Calculated properties

rev-vdW-DF2//r2SCAN+rVV10 predicts that the reaction Co* + 2 Cl* + THF(g) → CoCl2(THF)(g) at the added Co atom (originally bonded to 4 Cl) on CoCl2(10-14) with an extra CoCl2 formula unit (in-plane supercell area: 1.49 nm2) (remark: not checked against measurements) has a total reaction energy per atom removed of 0.37 eV.

RPBE//r2SCAN+rVV10 predicts that the reaction Pb* + 2 F* + PMe3(g) → Pb vacancy + PbF2(PMe3)(g) at a top Pb atom (originally bonded to 7 F) on (111) crystal plane of beta-phase PbF2, as a surface (in-plane supercell area: 1.35 nm2) (remark: not checked against measurements; the vacancy's form may be peculiar to r2SCAN+rVV10) has a total reaction energy per atom removed of 2.34 eV.

r2SCAN+rVV10 gives the reaction Al* + 3 F* + 2 C2H6(g) → Al vacancy + AlF(C2H5)2(g) + 2 HF(g) at a top Al atom (originally bonded to 5 F) on α-AlF3(11-20) (in-plane supercell area: 1.39 nm2) (remark: this method missed its lab check on which materials etch) a total reaction energy per atom removed of 8.29 eV.

r2SCAN+rVV10 predicts that the reaction Zr* + 4 F* + 2 SiH4(g) → Zr vacancy + ZrH2F2(g) + 2 SiH3F(g) at a top Zr atom (originally bonded to 6 F) on amorphous ZrF4 model (in-plane supercell area: 1.39 nm2) (remark: this method missed its lab check on which materials etch; one site of one small amorphous model) has a total reaction energy per atom removed of 5.29 eV.

ωB97M-V//r2SCAN+rVV10 gives the reaction Sn* + 4 F* + 3 Zn(C2H5)2(g) → Sn vacancy + SnF(C2H5)3(g) + 3 ZnF(C2H5)(g) at a top Sn atom (originally bonded to 6 F) on SnF4(001) (1.65 nm² cell) (remark: r2SCAN+rVV10 missed its lab check on which materials etch) a total reaction energy per atom removed of 2.47 eV.

HSE06-D3(BJ)//r2SCAN+rVV10 predicts that the reaction Ca* + 2 F* + HI(g) → Ca vacancy + CaFI(g) + HF(g) at a top Ca atom (originally bonded to 7 F) on (111) surface of CaF2 (in-plane supercell area: 1.52 nm2) (remark: r2SCAN+rVV10 missed its lab check on which materials etch) has a total reaction energy per atom removed of 5.97 eV.

HSE06-D3(BJ)//r2SCAN+rVV10 gives the reaction Hf* + 4 F* + 3 CH3OH(g) → Hf vacancy + HfF(OCH3)3(g) + 3 HF(g) at a top Hf atom (originally bonded to 6 F) on (-111) surface of HfF4 (in-plane supercell area: 1.78 nm2) (remark: r2SCAN+rVV10 missed its lab check on which materials etch) a total reaction energy per atom removed of 3.97 eV.

r2SCAN+rVV10 predicts that the etch reaction CuCl2(s) + 2 Htfac(g) → Cu(tfac)2(g) + 2 HCl(g) (tfac = trifluoroacetylacetonate) of bulk crystalline CuCl2 (C2/m) has a total reaction energy per atom removed of 1.47 eV.

HSE06-D3(BJ)//r2SCAN+rVV10 predicts that the reaction Ga* + 3 F* + en(g) → Ga vacancy + GaF3(en)(g) (en = ethylenediamine) at a top Ga atom (originally bonded to 5 F) on GaF3(01-12) at its fivefold site (in-plane supercell area: 2.01 nm2) (remark: not checked against measurements) has a total reaction energy per atom removed of 2.22 eV.

RPBE//r2SCAN+rVV10 gives the reaction Ni* + 2 HCl(g) + PMe3(g) → NiCl2(PMe3)(g) + H2(g) at the added Ni atom (originally bonded to 3 Ni) on Ni(111) surface with an adatom (in-plane supercell area: 1.30 nm2) (remark: not checked against measurements; a structure isn't fully relaxed; another spin state is close in energy) a total reaction energy per atom removed of -1.45 eV.

ωB97M-V//r2SCAN+rVV10 gives the reaction Zr* + 4 F* + 3 HCOOH(g) → Zr vacancy + ZrF(HCOO)3(g) + 3 HF(g) at a top Zr atom (originally bonded to 6 F; already out on the surface, 6.4 Å from its lattice site) on fluorinated (-111) facet of m-ZrO2 carrying 18.0 F per square nanometre (with surface reconstruction, 1.33 nm² surface cell) (remark: r2SCAN+rVV10 missed its lab check on which materials etch; the surface has many rebuilt forms, and lower ones may exist; the surface is metastable, as it has a lower form) a total reaction energy per atom removed of 2.99 eV.

HSE06-D3(BJ)//r2SCAN+rVV10 gives the etch reaction LaF3(s) + CF3COOH(g) → LaF2(CF3COO)(g) + HF(g) of bulk crystalline LaF3 (P-3c1) (remark: only r2SCAN+rVV10 has a lab check's verdict) a total reaction energy per atom removed of 4.11 eV.